With RPBE, we obtain for a C dangling bond back-bonded to three Si atoms near the interface of SiO2 on the polar faces of 4H-SiC (model 3) (0.7 Å into the 4H-SiC from interface 2, the C face, (000-1), of 4H-SiC against SiO2, total charge 0, reaction: C-H → bare C + H in a nearby bond) (remark: one path at one site in one model; the bonds that change differ from those named; the same calculation in HSE06 missed its lab check) a forward barrier of 3.50 eV, a reverse barrier of 0.23 eV and a reaction energy (final less initial state) of 3.27 eV.